Calculated properties

Compound & Space group & Case & Functional & Remark & Result \\
\hline
SiO2 on Si(110) (model 2) & - & O atom (bonded to 1 H at 0.96 Å and 1 Si at 1.60 Å with an angle of 127°; 3.5 Å into the amorphous SiO2 from the interface) in a stack & r2SCAN ΔSCF on HSE06 geometries & atoms' shifts narrowly missed their lab check; one small model of the interface & O 1s BE shift (reference: mean peak position inside the amorphous SiO₂ film) 0.18 eV \\
one Cd atom on suspended graphene bearing a triple-vacancy defect & - & - & r2SCAN+rVV10 & this method missed its lab check & depth of the deepest binding site below the free-atom energy (positive if bound) 1.34 eV; transition-state energy for penetration relative to the free atom -0.92 eV; energy of the Cd atom at its global minimum site, bulk Cd as reference -0.01 eV; saddle-point energy for Cd permeation through the sheet, relative to bulk Cd 0.41 eV; relative energy of the deepest site (zero: adatom on pristine sheet) -1.16 eV; transition-state energy of through-layer migration, adatom on the pristine layer as reference -0.74 eV \\
gaseous FeI3 & - & name: iron triiodide & ωB97M-V//ωB97X-D3(BJ) & - & ΔE for cation relaxation from the neutral equilibrium structure to a rearranged structure -0.56 eV; negative-ion energy change on relaxing from the neutral's geometry -0.23 eV \\
Rh & Fm3̄m, cubic & Nb_Rh at the (111) CTB & PBEsol on r2SCAN geometries & not checked against measurements & E_seg at the site nearest the fault plane, negative for binding -0.061 eV; E_seg at the most stable site near the fault, negative for binding -0.119 eV \\